DFT results

At the PET-OMat-S (machine-learned potential) level, Sc₄ZrAg₅ (P4/mmm, #123) shows an atomic volume of 20.3 A^3/atom.